DFT results

Compound	System	Method	Remark	E_vac − E_CBM [eV]
Pb2SSe	sheet, +0.8% biaxial strain in its plane	LDA	doubtful	3.33
PtSeTe	sheet	r2SCAN+rVV10	-	4.94
GeSb₂Se₄	2D sheet	r2SCAN+rVV10	doubtful	4.67
HgSe₂Sn	2D sheet	r²SCAN	doubtful	4.42
Hg6TeS3Se2	sheet	r²SCAN	doubtful	4.86
Ge2Bi2Se5	sheet	LDA	-	5.13
zirconium triselenide	2D sheet, in-plane strain: +2.4%, biaxial	PBEsol	-	4.87
zinc dichloride	2D sheet, in-plane strain: +1.5%, biaxial	PBEsol+U	-	2.98
Sn4Se3Te	sheet	HSE06	-	3.17
In3Ga3Se4Te2	sheet	r²SCAN	doubtful	4.06
SnInBiTe4	sheet, +3% uniaxial strain along a shortest lattice vector, other dimensions held	PBEsol	doubtful	4.80
neptunium triiodide	2D sheet	PBEsol+SOC	-	4.31